DFT results

| compound | space group | case | method | remark | surface energy [J/m2] |
|---|---|---|---|---|---|
| orthorhombic K2CuNbS4 | Fddd | (100) face, 6.9 Å film | SG4 | doubtful: it includes the strain energy of another functional's geometry | 1.03 |
| tetragonal Li2AuSn2 | I4_1/amd | (001) face, 14.7 Å film | BEEF-vdW | doubtful: it includes the strain energy of another functional's geometry | 0.93 |
| SrNiCuSi | P-6m2 | (11-20) surface, 10.1 Å film | HISS | doubtful: it includes the strain energy of another functional's geometry | 1.16 |
| monoclinic Ca3Ni2Ga3 | C2/m | (010) face, 4.1 Å film | MACE-MPA-0 (machine-learned potential) | - | 0.76 |
| rhombohedral In5Te2SeS2 | R-3m | (11-20) face, 8.3 Å film | PBEsol | - | 0.29 |
| Fe2Ni3Cu | P4/mmm | (110) surface, 10.5 Å film | PET-OMat-S (machine-learned potential) | - | 2.31 |
| RhCu3 | I4/mmm | (100) surface, 7.3 Å film | PET-OMat-S (machine-learned potential) | - | 1.74 |
| rhombohedral LiSnS2 | R-3m | (10-10) face, 6.5 Å film | HSE06 | doubtful: it includes the strain energy of another functional's geometry | 0.22 |
| Nb4N5 | I4/m | (110) surface, 19.3 Å film | r²SCAN | - | 2.34 |
| rhombohedral BaPdGe2 | R-3m | (11-20) face, 12.8 Å film | r2SCAN+SOC | doubtful: it includes the strain energy of another functional's geometry | 0.70 |
| tetragonal Au2Zn2In | P4/mbm | (100) face, 3.9 Å film | r2SCAN+SOC | - | 0.91 |
| orthorhombic TaPd2 | Immm | (100) face, 7.1 Å film | HISS+SOC | doubtful: it includes the strain energy of another functional's geometry | 2.39 |
| Ru2Rh2Co3 | R3m | (11-20) surface, 6.5 Å film | PBEsol | - | 2.80 |
| orthorhombic Cs2Pt3Te4 | Fmmm | (110) face, 6.0 Å film | PBEsol | - | 0.64 |
| orthorhombic Ni2AgSn | Ama2 | (100) face, 4.4 Å film | PBEsol | - | 1.10 |
| NbCo6Al5 | Cmmm | (010) surface, 18.3 Å film | r²SCAN | doubtful: it includes the strain energy of another functional's geometry | 2.19 |